First-principles data

At the PBEsol on HSE06 geometries level, a nearest-neighbor B_Al–Va_N pair in AlN (charge +2, spin 1/2, about Cs symmetry, nucleus: Al with 3 N at 1.82 to 1.83 Å, 3.45 Å from the atom with the most spin) (remark: the isotropic part lacks core polarization) shows an a_iso(²⁷Al) of 14.7 MHz and a b(²⁷Al) = (A∥ − A_iso)/2 of 7.02 MHz. At the PBEsol on HSE06 geometries level, a Cr_Al center in corundum (Al2O3) (charge +1, spin 1, about C1 symmetry, nucleus: Al with 6 O at 1.85 to 1.96 Å, 3.26 Å from the atom with the most spin, mean of 2 alike) (remark: the isotropic part lacks core polarization) shows an a_iso(²⁷Al) of 6.01 MHz and a b(²⁷Al) = (A∥ − A_iso)/2 of 0.88 MHz.